First-principles data

A (11-20)-oriented surface of potassium lutetium sulfide (R-3m) (8.0 Å film) was studied in HSE06@PBE, where its ionization energy equals 5.43 eV.
A nanosheet of tetragonal LaOBiS2 (2 layers) was studied in HSE06@PBE, where its ionization energy equals 5.42 eV.
Within HSE06@PBE, a (010)-oriented surface of Al2In2BAs5 (Cm) (4.0 Å film) is found to have an ionization energy of 5.79 eV.
Within DFT (PBEsol), a (11-20)-oriented surface of scandium copper sulfide ScCuS2 (P3m1) (7.4 Å film) is found to have an ionization energy of 5.03 eV.
A nanosheet of Mo2S3Se (Cm) (1 layer) was studied in HSE06@PBE (remark: doubtful), where its ionization energy equals 6.08 eV.
A (001)-oriented surface of tetragonal barium dioxide (I4/mmm) (10.3 Å film) was studied in HSE06@PBE, where its ionization energy equals 5.68 eV.
Within DFT-LDA, the (100) surface of K4NaCl5 (C2/m) (6.4 Å film) is found to have an ionization energy of 4.72 eV.
The (11-20) surface of Cd3S2Se (P3m1) (4.3 Å film) was studied in DFT (PBEsol), where its ionization energy equals 5.97 eV.
Within DFT (PBE), a (100)-oriented surface of cadmium zinc selenide CdZn4Se5 (I-4m2) (4.1 Å film) is found to have an ionization energy of 5.69 eV.
Within DFT (PBE), a (100)-oriented surface of GeSiO4 (Cmmm) (12.3 Å film) is found to have an ionization energy of 8.01 eV.
Within r2SCAN+rVV10, a (110)-oriented surface of rock-salt caesium chloride (9.8 Å film) is found to have an ionization energy of 5.81 eV. Experimentally, CsCl (Pm-3m) has an ionisation energy of 7.71 eV (photoelectric threshold).
A (11-20)-oriented surface of Pb2CGe (R3m) (4.1 Å film) was studied in DFT (PBEsol), where its ionization energy equals 4.45 eV.
A (110)-oriented surface of chromium(III) tantalate (I4_1md) (9.3 Å film) was studied in hybrid DFT (HSE06), where its ionization energy equals 8.09 eV.
Within HSE06@PBE, a (100)-oriented surface of Ga3P2As (I-4m2) (5.8 Å film) is found to have an ionization energy of 5.57 eV.
A (100)-oriented surface of Al3B2P5 (Imm2) (5.4 Å film) was studied in DFT (PBEsol), where its ionization energy equals 5.33 eV.
A (001)-oriented surface of B1 strontium monotelluride (13.4 Å film) was studied in SCAN, where its ionization energy equals 4.73 eV.